Calculated properties

a shorted capacitor of polar (Pca21) Hf0.5Zr0.5O2 (001) between Mo(110) electrodes, 8 cation planes thick, ordered alloy, bcc Mo strained to fit the film, abrupt single-domain model, polarization counted from cubic fluorite, polarized from bottom to top, with one O moved from the film's outermost layer into the electrode at the top interface, one per 79 Å², neutral cell, planes counted from the interface that the polarization points away from by r2SCAN+rVV10 (remark: not checked against measurements) => cation–anion polar displacement along the film normal in cation plane 2 0.27 Å, cation–anion polar displacement along the film normal in cation plane 3 0.29 Å, cation–anion polar displacement along the film normal in cation plane 4 0.29 Å, cation–anion polar displacement along the film normal in cation plane 5 0.29 Å, cation–anion polar displacement along the film normal in cation plane 6 0.30 Å, cation–anion polar displacement along the film normal in cation plane 7 0.30 Å
a shorted capacitor of polar (Pca21) Hf0.5Zr0.5O2 (001) between Pt(110) electrodes, 8 cation planes thick, ordered alloy, fcc Pt strained to fit the film, abrupt single-domain model, polarization counted from cubic fluorite, polarized from bottom to top, with one O vacancy in the outermost layer at the top interface, one per 79 Å², neutral cell, planes counted from the interface that the polarization points away from by r2SCAN+rVV10 (remark: not checked against measurements; the electrode is strained by up to 5.7%; an electrode reconstructed) => cation–anion polar displacement along the film normal in cation plane 2 0.32 Å, cation–anion polar displacement along the film normal in cation plane 3 0.32 Å, cation–anion polar displacement along the film normal in cation plane 4 0.32 Å, cation–anion polar displacement along the film normal in cation plane 5 0.33 Å, cation–anion polar displacement along the film normal in cation plane 6 0.34 Å, cation–anion polar displacement along the film normal in cation plane 7 0.34 Å
(001)-oriented polar orthorhombic HfO2 (space group Pca2_1) between short-circuited vanadium-terminated VN(111) electrodes, 8 cation planes thick, rock-salt VN strained to fit the film, abrupt single-domain model, polarization counted from cubic fluorite, planes counted from the interface that the polarization points away from by r2SCAN+rVV10 (remark: not checked against measurements) => cation–anion polar displacement along the film normal in cation plane 2 0.29 Å, cation–anion polar displacement along the film normal in cation plane 3 0.30 Å, cation–anion polar displacement along the film normal in cation plane 4 0.31 Å, cation–anion polar displacement along the film normal in cation plane 5 0.31 Å, cation–anion polar displacement along the film normal in cation plane 6 0.31 Å, cation–anion polar displacement along the film normal in cation plane 7 0.31 Å
a shorted capacitor of polar (Pca21) Hf0.5Zr0.5O2 (001) between Hf(0001) electrodes, 8 cation planes thick, ordered alloy, hcp Hf strained to fit the film, abrupt single-domain model, polarization counted from cubic fluorite, planes counted from the interface that the polarization points away from by r2SCAN+rVV10 (remark: not checked against measurements; the electrode is strained by up to 5.1%) => cation–anion polar displacement along the film normal in cation plane 2 0.30 Å, cation–anion polar displacement along the film normal in cation plane 3 0.31 Å, cation–anion polar displacement along the film normal in cation plane 4 0.31 Å, cation–anion polar displacement along the film normal in cation plane 5 0.32 Å, cation–anion polar displacement along the film normal in cation plane 6 0.32 Å, cation–anion polar displacement along the film normal in cation plane 7 0.32 Å
FE Hf0.5Zr0.5O2(001) (Pca2_1) between Si-terminated MoSi2(001) plates with no voltage across them, 8 cation planes thick, ordered alloy, tetragonal MoSi2 strained to fit the film, abrupt single-domain model, polarization counted from cubic fluorite, polarized from bottom to top, with one O moved from the film's outermost layer into the electrode at the top interface, one per 53 Å², neutral cell, planes counted from the interface that the polarization points away from by r2SCAN+rVV10 (remark: not checked against measurements) => cation–anion polar displacement along the film normal in cation plane 2 0.29 Å, cation–anion polar displacement along the film normal in cation plane 3 0.30 Å, cation–anion polar displacement along the film normal in cation plane 4 0.31 Å, cation–anion polar displacement along the film normal in cation plane 5 0.31 Å, cation–anion polar displacement along the film normal in cation plane 6 0.32 Å, cation–anion polar displacement along the film normal in cation plane 7 0.32 Å
(001)-oriented polar orthorhombic Hf0.5Zr0.5O2 (space group Pca2_1) between short-circuited titanium-terminated TiN(111) electrodes, 8 cation planes thick, ordered alloy, rock-salt TiN strained to fit the film, abrupt single-domain model, polarization counted from cubic fluorite, with 1 O added for each outermost cation at its top interface, polarized toward the top interface, planes counted from the interface that the polarization points away from by r2SCAN+rVV10 (remark: not checked against measurements) => cation–anion polar displacement along the film normal in cation plane 2 0.25 Å, cation–anion polar displacement along the film normal in cation plane 3 0.26 Å, cation–anion polar displacement along the film normal in cation plane 4 0.26 Å, cation–anion polar displacement along the film normal in cation plane 5 0.27 Å, cation–anion polar displacement along the film normal in cation plane 6 0.26 Å, cation–anion polar displacement along the film normal in cation plane 7 0.26 Å
shorted TaN/HfO2/TaN ferroelectric capacitor (Pca21 film, all layers (001)-oriented), 8 cation planes thick, rock-salt TaN strained to fit the film, abrupt single-domain model, polarization counted from cubic fluorite, planes counted from the interface that the polarization points away from by r2SCAN+rVV10 (remark: not checked against measurements; the electrode is strained by up to 6.4%; an electrode reconstructed) => cation–anion polar displacement along the film normal in cation plane 2 0.25 Å, cation–anion polar displacement along the film normal in cation plane 3 0.25 Å, cation–anion polar displacement along the film normal in cation plane 4 0.26 Å, cation–anion polar displacement along the film normal in cation plane 5 0.26 Å, cation–anion polar displacement along the film normal in cation plane 6 0.26 Å, cation–anion polar displacement along the film normal in cation plane 7 0.24 Å
(001)-oriented polar orthorhombic HfO2 (space group Pca2_1) between short-circuited (110)-oriented molybdenum electrodes, 4 cation planes thick, bcc Mo strained to fit the film, abrupt single-domain model, polarization counted from cubic fluorite, planes counted from the interface that the polarization points away from by r2SCAN+rVV10 (remark: not checked against measurements) => cation–anion polar displacement along the film normal in cation plane 2 0.30 Å, cation–anion polar displacement along the film normal in cation plane 3 0.32 Å